Computed values

According to r2SCAN meta-GGA, tetragonal Mn2ZnGe [#123] has a mean Bader basin volume (Mn) of 12.3 Å³, a mean Bader basin volume (Zn) of 13.6 Å³ and a mean Bader basin volume (Ge) of 18.1 Å³.

According to r2SCAN+rVV10 shifted to the HSE06 gap, orthorhombic C7H6Cl2OS [#19] has an onset of direct absorption at 1 per μm of 4.53 eV, a theoretical onset above band gap of 0.07 eV, an onset of direct absorption at 10 per μm of 4.60 eV, a direct absorption at 589 nm of 0.00 per μm and an efficiency of an ideal solar cell 0.5 μm thick by direct absorption of 0.0 %.

At the r2SCAN+rVV10 level, C15H17ClCuN2O2 [P-1] shows a mean Bader charge (N) of -1.29 e, a mean Bader charge (H) of 0.09 e, a mean Bader charge (Cu) of 1.08 e, a mean Bader charge (C) of 0.20 e, a mean Bader charge (O) of -1.19 e and a mean Bader charge (Cl) of -0.66 e.

According to r2SCAN meta-GGA, orthorhombic Ta2Zn3Al3 [#47] has a shear modulus of 91.1 GPa, a Young's modulus of 225 GPa, a Poisson ratio of 0.24, a density of 8.80 g/cm³, a hydrostatic bulk modulus of 143 GPa and a universal anisotropy index of 0.05.

According to r2SCAN meta-GGA, Ti2GeC [R-3m] has a permittivity at 633 nm (ε1) of 5.6 and a permittivity at 633 nm (ε2) of 18.

At the r2SCAN+rVV10 level, monoclinic CdSnAsP [#9] shows a shear modulus of 28.2 GPa, a Young's modulus of 73.5 GPa, a Poisson ratio of 0.30, a density of 5.27 g/cm³, a hydrostatic bulk modulus of 62.4 GPa and a universal anisotropy index of 0.76.

According to r2SCAN+rVV10, TlNpSnBr6 [P-31c] has a distance to the next valence band of its spin of 0.00 eV and a distance to the valence top of the other spin of 0.78 eV.

At the r2SCAN meta-GGA level, La2Ni4ZnAs3 [P-4m2] shows a shear modulus of 53.2 GPa, a Young's modulus of 140 GPa, a Poisson ratio of 0.31, a density of 7.92 g/cm³, a hydrostatic bulk modulus of 123 GPa and a universal anisotropy index of 0.40.

According to r2SCAN+U, manganotapiolite (manganese(II) tantalate) has a shear modulus of 88.8 GPa, a Young's modulus of 232 GPa, a Poisson ratio of 0.30, a density of 8.00 g/cm³, a hydrostatic bulk modulus of 194 GPa and a universal anisotropy index of 1.3. As measured, MnTa2O6 (columbite, Pbcn) has a density of 8.02 g/cm³ (X-ray density).

According to r2SCAN meta-GGA, orthorhombic Mg3Al11 [#71] has a states at the Fermi level per eV per atom of its element (Al 3p) of 0.30.

At the r2SCAN+U level, cubic Mg2CoO4 [#227] shows a distance to the next valence band of its spin of 0.00 eV.

According to r2SCAN meta-GGA, Ba2Ag5Zn3 [P-4m2] has a bulk modulus of 52 GPa.